DFT results

formula; symmetry; case; functional; remark; result
(001)-oriented tetragonal SrAgGa6 surface; P4/mmm, tetragonal; Sr termination above Ga and, on the other side, Ga termination above 2 Ga; DFT-r2SCAN; -; "mean surface excess energy per unit area 0.97 J m⁻²; isotropic part of the mean tensile surface stress 0.5 N/m"
ordered ferroelectric HZO; -; Fe interstitial migration, q = +3, unpaired electrons: 1; DFT-HSE06; "If the spin changes on the way, to 3 unpaired electrons, the barrier in r2SCAN in the smaller cell could be as low as 2.37 eV; If the spin changes on the way, to 5 unpaired electrons, the barrier in r2SCAN could be as low as 2.23 eV; If the spin changes on the way, to 5 unpaired electrons, the barrier in HSE06 could be as low as 2.06 eV; In earlier runs, with structures that HSE06 relaxed itself, its barrier was 3.26 eV, so r2SCAN's may not suit this or the later methods; this method missed its lab check"; activation energy for migration along [1 0 0] 3.43 eV
trigonal Bi2Mg4O9; P-3c1, trigonal; Cl-on-O substitution (Cl_{O}), site 12g at 0.03 0.37 0.92, in equilibrium with the phases into which the crystal would decompose; r²SCAN with HSE06 band edges; further charges may be stable; E_f(q = +1, EF = E_VBM) 0.93 eV
zinc-blende ZnS; F-43m; Al on Zn's site; DFT-HSE06; -; μ_spin(q = +1) 0 μ_B
(101)-oriented tetragonal zirconium monosulfide surface; I41md, tetragonal; half a layer of S termination above Zr and, on the other side, half a layer of S termination above S and Zr; DFT-r2SCAN; -; "mean surface excess energy per unit area 1.74 J m⁻²; isotropic part of the mean tensile surface stress 1.5 N/m"
Zr4CN3; Pm-3m; neutral N vacancy, N-rich; DFT-r2SCAN; -; E_f 3.74 eV
(110)-oriented monoclinic K3H5P4O14 surface; C2/c, monoclinic; H (out of KHPO2) termination above half a layer of O, HPO, K, O, O, O, half a layer of O, HPO, KPO2 (out of KHPO2) and O; DFT-r2SCAN; -; "energy of the lowest unoccupied surface state below the CBM 0.18 eV; mean tensile surface stress (τ11 + τ22)/2 0.2 N/m"
zinc-blende silicon carbide; -; P–B defect pair (P_{Si}–B_{C}); DFT-HSE06; -; "E(0/+1) - E_VBM 0.18 eV; E_CBM - E(0/+1) 2.05 eV"
HoIrIn; P-62m; (10-10) surface, ending in Ho over Ir; DFT-r2SCAN; -; surface energy γ 1.41 J m⁻²
NaNdTiO4; P4/nmm; Na on Nd's site, in the growth that favours it most; r²SCAN with HSE06 band edges; The perfect crystal gains by a distortion that a defect or a carrier set off in another calculation, so it is probably unstable at 0 K, and these numbers are for the undistorted form; formation energy (EF = Eg/2) 1.07 eV
(201)-oriented tetragonal Y2Pd2In surface; P4/mbm, tetragonal; Pd termination above Y; DFT-r2SCAN; -; mean tensile surface stress (τ11 + τ22)/2 0.9 N/m
orthorhombic Ra2B5O9I; Pnn2, orthorhombic; O monovacancy (V_{O}), site 4c at 0.23 0.3 0.05; r²SCAN with HSE06 band edges; further charges may be stable; "ZPL for capture of a valence-band hole (initial charge state 0) 3.04 eV; structural relaxation energy after a defect of charge 0 captures a hole 2.36 eV; mean energy of the phonons coupled to hole capture by a centre of charge 0 83 meV; ΔEb (classical, nonradiative hole capture, q = 0) 0.05 eV"
(100)-oriented monoclinic LaRuSi2 surface; P21/m, monoclinic; La termination above Si; DFT-r2SCAN; -; surface energy γ 1.37 J m⁻²
(21-30)-oriented wurtzite indium phosphide surface; -; InP termination above InP; r²SCAN+rVV10; -; mean tensile surface stress (τ11 + τ22)/2 0.3 N/m
(103)-oriented tetragonal Sr3Ga2O6 surface; I4/mmm, tetragonal; 2 O termination above Ga and Sr, from the bulk band edges; DFT-r2SCAN; -; E_vac − E_VBM 4.88 eV
3R-calcium disilicide; -; neutral Si monovacancy (V_{Si}), Si-rich; DFT-r2SCAN; -; E_f 2.64 eV